DFT results

| Crystal | System | Theory | Result |
|---|---|---|---|
| gaseous Sn(SiH3)2⁺ | doublet, rearranged, cation of: bis(silyl)tin | ωB97X-D3(BJ) | shortest Sn-Si distance 2.999 Å |
| Sn substitutionals on Si sites at the (011) TB in C54 TiSi$_2$ | 3.53 solute atoms per nm², with a the shortest axis and c the longest | DFT-r2SCAN | shortest Sn-Si distance 2.66 Å; shortest Sn-Ti distance 2.69 Å; Bader charge of the Sn solute -0.36 e; expansion normal to the boundary, relative to the clean one 0.17 Å |